Simulation summary

Formula, Space group, Theory, Mean interatomic distance between zinc and its 10 nearest neighbouring atoms [Å], Mean interatomic distance between cadmium and its 10 nearest neighbouring atoms [Å]
La₃Pt₄ZnCd₃, "Cm, monoclinic", DFT-r2SCAN, 3.001, 3.077